{"compound": "the reaction Mo((CH3)3CN)2(N(CH3)2)2(NH2)* → Mo((CH3)3CN)2(N(CH3)2)2* + NH2* on Mo/N-terminated β-Mo2N(001)", "method": "rev-vdW-DF2", "breaking Mo-N bond distance at the TS [angstrom]": 2.87, "rigid-slab imaginary frequency at the first-order saddle point, given as a positive number [1/cm]": 210, "total net Bader charge of the adsorbed species in the TS geometry [e]": -1.56, "ZPE correction to the forward barrier [eV]": -0.04}